| crystal | space group | functional | remark | result |
|---|---|---|---|---|
| Pd2SbPo | P-6m2 | r2SCAN+rVV10 | - | magnetization M 0.00 Bohr magnetons per atom |
| Zr$_3$CuGa$_3$ | C2/m, #12 | r2SCAN | the magnetic order is undecided | maximum local magnetic moment 0.15 μB; J$_s$ 0.04 T; magnitude of the spin polarization at the Fermi level 8 %; energy change from FM to the most stable non-FM ordering 3 meV per magnetic atom |
| CaHoCd$_4$ | P6/mmm, #191 | r2SCAN | - | ρ 7.22 g/cc; decomposition energy (negative if stable) -10 meV/atom; Fermi-level density of states 0.43 per eV per atom |
| LaZnGa(11-24) slab | P6$_3$/mmc, #194 | r2SCAN | - | γ$_{surf}$ 1.04 J m⁻² |